Computed values

amorphous Si2N2O, reaction Si-O + HCl → Si-Cl + H-O of one molecule with one Si-O bond, mean over 2 typical bonds | PBE0-D3(BJ) on r2SCAN+rVV10 geometries (remark: barely checked against measurements; a learned potential made the glass; probably about 0.2 eV too low, to judge by coupled cluster on molecules; many such bonds gave no path; the molecule may have easier ways to react; at some sites the attacked bond doesn't fully break) | transition state energy ETS (referenced to the free gas and pristine glass): 2.93 eV | Ea (from the molecule's lowest state next to the bond): 2.06 eV
Y_W–V_S complex in free-standing monolayer 2H-WS2 | HSE06 (remark: a further charge may be stable; a charge is only barely stable) | preferred charge state when the Fermi level lies at the middle of the band gap: -1 e | upper limit of the stable charge-state range: 1 e | lowest stable charge state: -2 e
pristine W(110), reaction Mo(C6H6)2 → Mo(C6H6)* + C6H6* at a full inhibitor layer of acetic acid (bound by AcOH → C2H3O2* + ½ H2; 7.4 per nm²), 1.48 nm² cell | rev-vdW-DF2//r2SCAN+rVV10 (remark: not checked against measurements; a structure isn't fully relaxed; a surface atom is drawn up, over an unknown barrier; from a constrained structure, not a true saddle; includes a rearrangement of the surface; its electronic state is in doubt; the inhibitors move aside, over an unknown barrier) | energy of the transition state with respect to the separated reactants: 9.26 eV | change in transition-state energy on inhibition, inhibited minus uninhibited, most favourable site on each surface: 12.38 eV
CH2CH(CH2)O adsorbed on Rh(211) | optB88-vdW//rev-vdW-DF2 (remark: the same calculation in rev-vdW-DF2 missed its lab check) | ΔEf (vs. CH4(g), H2O(g), H2(g)): 2.71 eV